{"formula": "orthorhombic ordered Mg₀.₅Cd₀.₅S₀.₅Te₀.₅", "sg": "I2₁2₁2₁", "case": "neutral O interstitial (Oᵢ), supercell size: 32 atoms", "xc": "CAM-B3LYP", "calculated largest Eg near the Fermi energy [eV]": 4.795, "calculated energy separation between the highest filled and lowest empty states [eV]": 4.795}
{"formula": "tetragonal Sr₂FeAlO₆", "sg": "P4/mmm", "case": "Ge atom occupying an Al lattice site (Ge(Al)), 1 of 4 replaced", "xc": "MS0", "remark": "doubtful: it includes the strain energy of another functional's geometry", "substitutional energy [eV]": 2.27}
{"formula": "CrPdAu2", "sg": "P4/mmm", "xc": "PBEsol+DMFT", "largest paramagnetic-state d-shell local moment at long times [μB]": 4.372, "largest instantaneous d-shell magnetic moment [μB]": 4.451}
{"formula": "orthorhombic Sr₂HgAsSb(100) slab", "sg": "Cmc2₁", "case": "6.9 Å slab", "xc": "sX-LDA", "calculated minimum vertical band gap [eV]": 1.091}
{"formula": "orthorhombic RbCuO₂(100) slab", "sg": "Cmcm", "case": "9.7 Å slab", "xc": "HSE06", "calculated energy band gap [eV]": 2.63}
{"formula": "tetragonal In₂GaP₂As", "sg": "I4̄m2", "case": "Sn atom occupying a Ga lattice site (Sn(Ga)), 1 of 5 replaced", "xc": "r2SCAN", "lattice constant a [angstrom]": 4.151, "c-axis lattice parameter [angstrom]": 17.60, "⟨d⟩ from the doped site to its 4 NNs [angstrom]": 2.625, "relative variation of the volume per atom [%]": 2.465}
{"formula": "tetragonal ordered Hf₀.₅Zr₀.₅O₂", "sg": "I4₁/a", "case": "neutral H interstitial (Hᵢ), 24-site supercell, all Δμ = 0 relative to the elemental phases", "xc": "LDA", "remark": "doubtful: it includes the strain energy of another functional's geometry", "ΔEf [eV]": 2.33}
{"formula": "tetragonal NbNi₈(100) slab", "sg": "I4/mmm", "case": "15.0 Å slab", "xc": "r2SCAN", "average DOS within approximately ±0.2 eV of the Fermi level [states/eV per atom]": 0.883, "electron spin polarization in an energy window around EF [%]": -66.35, "largest on-site spin moment [μB]": 0.962}
{"formula": "tetragonal In₂B₂PAs₃", "sg": "P4̄m2", "xc": "LDA", "average DOS within approximately ±0.4 eV of the Fermi level [states/eV per atom]": 0.085}
{"formula": "monoclinic Ga₂AlAs₃(100) slab", "sg": "C2", "case": "18.0 Å slab", "xc": "LDA", "surface energy [J m-2]": 0.88}
{"formula": "ErTiSi", "sg": "P4/nmm", "case": "(001) surface, 7.5 Å film", "xc": "PBEsol", "net spin moment [μ_B/atom]": 0.74}
{"formula": "monoclinic ordered GeS₀.₅Te₀.₅", "sg": "Cc", "case": "neutral O interstitial (Oᵢ), supercell size: 32 atoms", "xc": "MS1", "calculated energy separation between the highest filled and lowest empty states [eV]": 0.000}
{"formula": "SrMg4", "sg": "I4/m", "case": "(001) surface, 10.6 Å film", "xc": "r2SCAN", "vacuum work function [eV]": 3.34}
{"formula": "monoclinic ZrTeSe₄", "sg": "P2/m", "xc": "LDA", "strong-absorption onset (α = 10 μm⁻¹) [eV]": 1.192, "589 nm reflectivity [%]": 46.83, "refractive index at 589 nm": 3.704, "Im(ñ) at 589 nm": 2.395, "refractive index at 193 nm": 1.286, "Im(ñ) at 193 nm": 1.674}
{"formula": "monoclinic Pd₆CuIn₅", "sg": "C2/m", "case": "neutral Cu-on-In antisite (Cu(In)) (site 1 of 3), supercell size: 24 atoms", "xc": "HISS", "average DOS within approximately ±0.4 eV of the Fermi level [states/eV per atom]": 0.278}
{"formula": "monoclinic TlNbOF₄(100) slab", "sg": "C2", "case": "4.6 Å slab", "xc": "PBEsol", "ionization energy [eV]": 7.91}
{"formula": "Pd5NiGeSi2", "sg": "Amm2", "xc": "r2SCAN+rVV10", "average DOS within approximately ±0.2 eV of the Fermi level [states/eV per atom]": 0.205}
{"formula": "rhombohedral MgCd₂Sn₂Se₅(112̄0) slab", "sg": "R3m", "case": "6.1 Å slab", "xc": "HSE06", "remark": "doubtful", "calculated energy band gap [eV]": 0.24}
{"formula": "monoclinic Nb₃WS₈", "sg": "Cm", "case": "Sc atom occupying a Nb lattice site (Sc(Nb)) (site 2 of 3), 1 of 9 replaced", "xc": "rVV10", "lattice constant a [angstrom]": 5.804, "cell length b [angstrom]": 3.351, "c-axis lattice parameter [angstrom]": 24.47, "⟨d⟩ from the doped site to its 6 NNs [angstrom]": 2.572, "relative variation of the volume per atom [%]": 0.981}
{"formula": "tetragonal LaFeIrSi₂", "sg": "I4̄m2", "xc": "PBEsol", "atomic volume [Å³ per atom]": 16.6}
{"formula": "tetragonal CoNiPt₂", "sg": "P4/mmm", "xc": "RPA@PBEsol", "remark": "doubtful: it includes the strain energy of another functional's geometry", "mixing energy relative to CoPt and NiPt in the P4/mmm structure [meV per atom]": -4.797}
{"formula": "orthorhombic RbKPdBr₄", "sg": "Pmmm", "case": "neutral Pd vacancy (V(Pd)), supercell size: 28 atoms", "xc": "DD-r2SCANH", "calculated energy separation between the highest filled and lowest empty states [eV]": 3.449, "net spin magnetic moment per cell [μB]": 2, "largest on-site spin moment [μB]": 0.443}
{"formula": "Zr₆CuAs₂", "case": "slab cut parallel to the (101̄0) plane, thickness ≈ 13 Å, indices referred to the ordered cell, Hf substituted for the outermost Zr", "xc": "HSE06", "calculated energy band gap [eV]": 0.00}
{"formula": "orthorhombic Ca₂MnO₃", "sg": "Immm", "xc": "PBEsol", "bulk modulus B0 [GPa]": 128}